Formula & Case & Method & Remark & Result \\
\hline
low-density amorphous structure of InGaZnO$_{4}$ at 4.75 grams per cubic centimetre & O atom (bonded to 2 In and 1 Ga; 3.19 Å from the defect) at an O vacancy (charge 0; the missing O was bonded to 3 In and 1 Ga; nearest metals In at 1.6 Å, In at 2.2 Å, In at 2.5 Å, Ga at 2.6 Å and Zn at 3.4 Å) & r²SCAN & such values missed their lab check; a learned potential made the glass & nuclear quadrupole coupling constant C_Q of ¹⁷O 4.82 MHz; asymmetry η$_{Q}$ of the quadrupole coupling tensor 0.74 \\
gas-phase dissociative ionization e⁻ + GaMe3(NH3) → GaMe3⁺ + NH3 + 2 e⁻ & - & B2GP-PLYP-D3(BJ)//ωB97X-D3(BJ) & not checked against measurements & thermodynamic threshold energy at 0 K 9.20 eV \\
corundum (Al$_{2}$O$_{3}$) & $\mathrm{Os_{Al}}$, net spin 1 μB at charge -2 and 0 μB at charge -3 & HISS & one charge is never the lowest (negative U); a lower electronic state was found; one vibration describes it poorly; such values missed their lab check & Huang–Rhys factor for lattice relaxation after the charge-state change -3 → -2, evaluated in charge state -2 69; effective phonon frequency ħΩ for charge state -2 in the -2/-3 configuration coordinate diagram 40 meV; Huang–Rhys factor for lattice relaxation after the charge-state change -2 → -3, evaluated in charge state -3 60; effective phonon frequency ħΩ for charge state -3 in the -2/-3 configuration coordinate diagram 49 meV \\
alpha-cristobalite SiO$_{2}$ (101) surface, single silanol coverage 4.9 /nm² & reaction O-SiH2(NHtBu)* + NH3 → O-SiH2(NH2)* + tBuNH2 (co-reactant's ligand exchange; following O-H* + SiH2(NHtBu)2 → O-SiH2(NHtBu)* + tBuNH2; the grafted Si is bonded to one O of the surface), 1.63 nm² cell & r2SCAN+rVV10 & this method missed its lab check on barriers; a higher saddle may lie on the way; a lower path may exist; the by-product is still bonded & reverse reaction barrier relative to the adsorbed product state 0.19 eV \\